| crystal | symmetry | system | theory | remark | result | experiment |
|---|---|---|---|---|---|---|
| Fe3GaSn2 | P6/mmm, #191 | - | r2SCAN meta-GGA | - | shear modulus G 63 GPa; E-modulus 157 GPa | - |
| MgIn2O4 | Imma | - | r2SCAN meta-GGA | - | K0 156 GPa | - |
| La2NiTiO6 | P-1 | - | a learned potential, harmonic, on a structure that the potential relaxed and DFT didn't | - | minimum optical mode frequency at Γ from a machine-learning force field (MLFF, imaginary modes negative) 72 cm-1; highest zone-centre mode wavenumber from an ML force field neglecting LO/TO splitting 759 cm-1; phonon ω_min over cell-doubling q (ML potential, < 0 if imaginary) 50 cm-1 | - |
| tetragonal BiFeO3 | - | - | r2SCAN+U | - | max. atomic moment 3.73 μB; magnetization 0.00 T; energy change from FM to the most stable non-FM ordering -139 meV per magnetic atom | BiFeO3 (R3c): saturation magnetisation 0.03213 T (298 K, weak ferromagnetism of thin film, fields up to 10 kOe, VSM); BiFeO3 (perovskite, R3c): ordered moment 3.7 μB (for Fe, neutron diffraction) |
| Zn(OH)2·H2O | Cc, #9 | - | DD-r2SCANH with spin-orbit coupling | - | difference between the lowest direct and fundamental band gaps (E_dir − Eg) in DD-r2SCANH 0.00 eV | - |
| NaCuAl2Te4 | P2_1/m, #11 | - | r2SCAN+rVV10 | - | K0 26 GPa | - |
| La5GaTi4O17 | Pnnm, #58 | - | r2SCAN meta-GGA | - | formation enthalpy -3.5 eV per atom | - |
| Mg3Rh4Al | Im-3m, #229 | spin-orbit: if heavy | r2SCAN meta-GGA | - | minimum over directions of the phonon-limited resistivity ρ at 300 K (r2SCAN, with SOC correction if any) 4.10 μΩ·cm; resistivity anisotropy ρ_max/ρ_min (r2SCAN, with any spin-orbit correction) 1.00; phonon contribution to the resistivity at 77 K from Ziman's formula with the r2SCAN functional and any spin-orbit coupling (SOC) correction 0.61 μΩ·cm; temperature coefficient of the phonon-limited resistivity at 300 K (r2SCAN, with any spin-orbit correction) 0.369 % per K; τ_Drude (300 K, r2SCAN, SOC-corrected where applicable) 29.9 fs; unscreened free-carrier plasma energy (r2SCAN meta-GGA, any SOC correction included) 6.32 eV | - |
| Se8S | P1, #1 | - | r2SCAN meta-GGA | - | magnetization M 0.0 μ_B/atom | - |
| K2Mo3ReO12 | R-3m | - | r2SCAN meta-GGA | - | magnetization M 0.0 μ_B/atom | - |
| GaGeO2N | C2/m | temperature: 300, bands: hse06, carriers: electrons, doping: 19 | strained cells' stresses (r2SCAN) | - | longitudinal modulus used as AMSET input 330 GPa | - |
| MgNi3B2 | P6_222, #180 | - | phonons alone in r2SCAN, at 300 K | - | electronic mean free path ℓ at T = 300 K calculated with r²SCAN 15.4 nm | - |
| Al2Ge2O7 | C2/c, #15 | - | HSE06 hybrid DFT | - | calculated smallest direct gap 5.61 eV; calculated Eg^SOC 5.61 eV; theoretical density 4.07 g/cm^3; signed distance to the hull of all other phases (positive above) 12 meV/atom | - |
| BaMg3GeN4(4 0 -1) surface | Cm, #8 | - | r2SCAN meta-GGA | may be polar | surface energy γ 1.3 J/m2 | - |
| Sr2TiTaO6 | Fm-3m | - | r2SCAN+rVV10 | - | transport spin polarisation Pt (negative for minority spin) 0.00 %; √⟨v_F²⟩ 5.27 10⁵ m/s; ωp,min over all directions 3.58 eV; product of bulk resistivity and electron mean free path 20.2 10⁻¹⁶ Ω m²; product of bulk resistivity and mean free path along the most favourable axis 20.2 10⁻¹⁶ Ω m²; product of bulk resistivity and mean free path along the least favourable axis 20.2 10⁻¹⁶ Ω m² | - |
| NaCa2GdFe4Ti8O24 | Pmm2, #25 | - | r2SCAN+U | - | K0 191 GPa | - |